ωB97M-V/SMD//B3LYP-D4 run on H₂O₂-mediated Y–O bond scission in the Y₂O₃ model cluster YF₂(H₂O)-OY(OH)₂(H₂O) in water without cleavage of the etchant's O–O bond, 3 additional explicit water molecules, 1 M etchant, pathway in which the metal first binds the incoming group (remark: this method missed its lab check; the metal has fewer neighbors than in many solids, so may react far more easily than its film; the metal may hold too few waters; ωB97M-V's barriers on metals are below measured ones; forms with a further bridge, which can be much lower, were left out) finished: gas-phase electronic energy term in the Gibbs free energy barrier ΔG‡ at 25 °C = 34.7 kJ mol⁻¹, continuum solvation contribution to the Gibbs energy of activation at 25 °C = -2.7 kJ mol⁻¹, zero-point energy contribution to the Gibbs free energy of activation at 25 °C = 4.7 kJ mol⁻¹, thermal enthalpy term ΔH‡_therm of the Gibbs energy of activation at 25 °C = -5.3 kJ mol⁻¹, entropy term (-TΔS) of the free energy barrier at 25 °C = 12.5 kJ mol⁻¹
r2SCAN+rVV10 run on monolayer-H-terminated 4H-SiC(0001), one H per surface Si atom, after adsorbing 3.1 HCl per nm², reaction HCl(g) → HCl(surface, split or whole), 0.98 nm² surface cell (remark: this method missed its lab check on metals; a rebuilt layer, which a real surface needn't reach; on the hexagonally stacked one of this polytype's two terraces) finished: average reaction energy from zero to this coverage = -0.64 eV, interval-averaged reaction energy (coverage from 2.0/nm² to the current coverage) = -0.72 eV